Calculated properties

Ti<sub>4</sub>Rh<sub>7</sub>Si<sub>6</sub> (Im-3m)
functional: r2SCAN meta-GGA
Ti 3d electron count per atom (filled states): 2.8
mean energy of the filled titanium 3d states measured from the Fermi level: -2.65 eV
Rh 4d electron count per atom (filled states): 8.3
mean energy of the filled rhodium 4d states measured from the Fermi level: -3.76 eV
Si 3p electron count per atom (filled states): 2.9
mean energy of the filled silicon 3p states measured from the Fermi level: -4.33 eV

YIn2PuSe4 (P2/m)
functional: r2SCAN+rVV10
Y 4d electron count per atom (filled states): 1.8
In 5s electron count per atom (filled states): 1.9
centroid of the occupied In 5s PDOS (E<sub>VBM</sub> = 0): -3.34 eV
In 5p electron count per atom (filled states): 1.0
Pu 6d electron count per atom (filled states): 2.1
Pu 5f electron count per atom (filled states): 5.3

Bi<sub>3</sub>MgZn<sub>2</sub>O<sub>8</sub> (P-1)
functional: r2SCAN meta-GGA
O 2p electron count per atom (filled states): 5.1
mean energy of the filled oxygen 2p states measured from the Fermi level: -3.63 eV

LiPaVO<sub>5</sub> (C2/c)
functional: r2SCAN meta-GGA
Pa 6d electron count per atom (filled states): 1.6
centroid of the occupied Pa 6d PDOS (E<sub>VBM</sub> = 0): -5.92 eV
Pa 5f electron count per atom (filled states): 1.5
centroid of the occupied Pa 5f PDOS (E<sub>VBM</sub> = 0): -4.64 eV
V 3d electron count per atom (filled states): 3.0
centroid of the occupied V 3d PDOS (E<sub>VBM</sub> = 0): -4.75 eV

SrCa<sub>2</sub>MgAu<sub>4</sub> (R-3m)
functional: r2SCAN meta-GGA
Au 5d electron count per atom (filled states): 9.8
mean energy of the filled gold 5d states measured from the Fermi level: -4.72 eV

Cs<sub>2</sub>U<sub>2</sub>W<sub>2</sub>O<sub>13</sub> (P-1)
functional: r2SCAN meta-GGA
W 5d electron count per atom (filled states): 3.1
centroid of the occupied W 5d PDOS (E<sub>VBM</sub> = 0): -3.90 eV
O 2p electron count per atom (filled states): 4.7
centroid of the occupied O 2p PDOS (E<sub>VBM</sub> = 0): -2.17 eV

SrMnIrO6 (P312)
functional: r2SCAN+U
Mn 3d electron count per atom (filled states): 4.8
centroid of the occupied Mn 3d PDOS (E<sub>VBM</sub> = 0): -4.31 eV
Ir 5d electron count per atom (filled states): 6.0
centroid of the occupied Ir 5d PDOS (E<sub>VBM</sub> = 0): -5.00 eV
O 2p electron count per atom (filled states): 4.9
centroid of the occupied O 2p PDOS (E<sub>VBM</sub> = 0): -3.28 eV

Li4YOsO6 (C2)
functional: r2SCAN meta-GGA
Y 4d electron count per atom (filled states): 1.3
centroid of the occupied Y 4d PDOS (E<sub>VBM</sub> = 0): -3.99 eV
Os 5d electron count per atom (filled states): 5.3
centroid of the occupied Os 5d PDOS (E<sub>VBM</sub> = 0): -4.29 eV
O 2p electron count per atom (filled states): 5.1
centroid of the occupied O 2p PDOS (E<sub>VBM</sub> = 0): -3.30 eV

Sr<sub>2</sub>CoSbO<sub>6</sub> (P2<sub>1</sub>/c)
functional: r2SCAN+U
O 2p electron count per atom (filled states): 5.2
centroid of the occupied O 2p PDOS (E<sub>VBM</sub> = 0): -2.13 eV

CaYRhGe2 (C2/m)
functional: r2SCAN meta-GGA
Y 4d electron count per atom (filled states): 2.0
mean energy of the filled yttrium 4d states measured from the Fermi level: -2.29 eV
Rh 4d electron count per atom (filled states): 8.5
mean energy of the filled rhodium 4d states measured from the Fermi level: -2.56 eV
Ge 4s electron count per atom (filled states): 1.5
mean energy of the filled germanium 4s states measured from the Fermi level: -8.74 eV

FeRhPt<sub>2</sub> (P4/mmm)
functional: r2SCAN meta-GGA
Fe 3d electron count per atom (filled states): 6.4
mean energy of the filled iron 3d states measured from the Fermi level: -3.99 eV
Rh 4d electron count per atom (filled states): 8.3
mean energy of the filled rhodium 4d states measured from the Fermi level: -2.69 eV
Pt 5d electron count per atom (filled states): 8.9
mean energy of the filled platinum 5d states measured from the Fermi level: -3.82 eV

La<sub>5</sub>MgRe<sub>3</sub>O<sub>16</sub> (P-1)
functional: r2SCAN meta-GGA
O 2p electron count per atom (filled states): 4.8
centroid of the occupied O 2p PDOS (E<sub>VBM</sub> = 0): -4.48 eV

Hf<sub>4</sub>BiSbP<sub>2</sub> (P-6m2)
functional: r2SCAN meta-GGA
Sb 5s electron count per atom (filled states): 1.5
mean energy of the filled antimony 5s states measured from the Fermi level: -9.93 eV
Sb 5p electron count per atom (filled states): 3.6
mean energy of the filled antimony 5p states measured from the Fermi level: -3.11 eV
P 3p electron count per atom (filled states): 3.7
mean energy of the filled phosphorus 3p states measured from the Fermi level: -4.52 eV

Y<sub>2</sub>Ni<sub>3</sub>CuGe<sub>4</sub> (P-4m2)
functional: r2SCAN meta-GGA
Y 4d electron count per atom (filled states): 2.2
mean energy of the filled yttrium 4d states measured from the Fermi level: -2.80 eV
Ni 3d electron count per atom (filled states): 8.9
mean energy of the filled nickel 3d states measured from the Fermi level: -2.21 eV
Cu 3d electron count per atom (filled states): 9.7
mean energy of the filled copper 3d states measured from the Fermi level: -3.54 eV

Ca2Au7Zn2 (C2/m)
functional: r2SCAN meta-GGA
Au 5d electron count per atom (filled states): 9.8
mean energy of the filled gold 5d states measured from the Fermi level: -4.64 eV
Zn 3d electron count per atom (filled states): 10
mean energy of the filled zinc 3d states measured from the Fermi level: -7.58 eV

Ba<sub>8</sub>AuAs<sub>5</sub> (I-4)
functional: r2SCAN+rVV10
Ba 5p electron count per atom (filled states): 6.0
centroid of the occupied Ba 5p PDOS (E<sub>VBM</sub> = 0): -13.09 eV
Au 5d electron count per atom (filled states): 9.9
centroid of the occupied Au 5d PDOS (E<sub>VBM</sub> = 0): -4.06 eV
As 4s electron count per atom (filled states): 1.8
centroid of the occupied As 4s PDOS (E<sub>VBM</sub> = 0): -8.69 eV

CrSbSe<sub>2</sub> (R-3m)
functional: r2SCAN meta-GGA
Cr 3d electron count per atom (filled states): 4.8
mean energy of the filled chromium 3d states measured from the Fermi level: -2.49 eV
Sb 5s electron count per atom (filled states): 1.9
mean energy of the filled antimony 5s states measured from the Fermi level: -8.89 eV
Sb 5p electron count per atom (filled states): 2.8
mean energy of the filled antimony 5p states measured from the Fermi level: -2.82 eV

Cu2GaAlTe4 (I-4)
functional: r2SCAN+rVV10
Te 5s electron count per atom (filled states): 1.7
centroid of the occupied Te 5s PDOS (E<sub>VBM</sub> = 0): -11.88 eV
Te 5p electron count per atom (filled states): 4.5
centroid of the occupied Te 5p PDOS (E<sub>VBM</sub> = 0): -3.39 eV

Ba4PdO (Cmcm)
functional: r2SCAN meta-GGA
Ba 5p electron count per atom (filled states): 5.9
mean energy of the filled barium 5p states measured from the Fermi level: -14.22 eV
Pd 4d electron count per atom (filled states): 9.7
mean energy of the filled palladium 4d states measured from the Fermi level: -2.56 eV
O 2p electron count per atom (filled states): 5.3
mean energy of the filled oxygen 2p states measured from the Fermi level: -3.76 eV

Sc<sub>8</sub>Ge<sub>3</sub>SiTe<sub>4</sub> (R-3m)
functional: r2SCAN meta-GGA
Si 3p electron count per atom (filled states): 3.4
mean energy of the filled silicon 3p states measured from the Fermi level: -1.64 eV
Te 5s electron count per atom (filled states): 1.7
mean energy of the filled tellurium 5s states measured from the Fermi level: -11.84 eV
Te 5p electron count per atom (filled states): 4.7
mean energy of the filled tellurium 5p states measured from the Fermi level: -3.46 eV

MgIn<sub>2</sub>Sn (P4mm)
functional: r2SCAN meta-GGA
Sn 5p electron count per atom (filled states): 2.8
mean energy of the filled tin 5p states measured from the Fermi level: -3.01 eV

NbNiCu (Immm)
functional: r2SCAN meta-GGA
Nb 4d electron count per atom (filled states): 4.5
mean energy of the filled niobium 4d states measured from the Fermi level: -2.39 eV
Ni 3d electron count per atom (filled states): 8.8
mean energy of the filled nickel 3d states measured from the Fermi level: -1.69 eV
Cu 3d electron count per atom (filled states): 9.6
mean energy of the filled copper 3d states measured from the Fermi level: -3.25 eV

CaPdP<sub>2</sub>O<sub>7</sub> (Imma)
functional: r2SCAN meta-GGA
Pd 4d electron count per atom (filled states): 8.6
centroid of the occupied Pd 4d PDOS (E<sub>VBM</sub> = 0): -2.88 eV
P 3p electron count per atom (filled states): 1.1
centroid of the occupied P 3p PDOS (E<sub>VBM</sub> = 0): -7.45 eV
O 2p electron count per atom (filled states): 5.0
centroid of the occupied O 2p PDOS (E<sub>VBM</sub> = 0): -5.12 eV

YMg<sub>2</sub>Sn (P4/mmm)
functional: r2SCAN meta-GGA
Y 4d electron count per atom (filled states): 2.7
mean energy of the filled yttrium 4d states measured from the Fermi level: -1.88 eV
Sn 5s electron count per atom (filled states): 1.5
mean energy of the filled tin 5s states measured from the Fermi level: -7.75 eV
Sn 5p electron count per atom (filled states): 3.6
mean energy of the filled tin 5p states measured from the Fermi level: -2.61 eV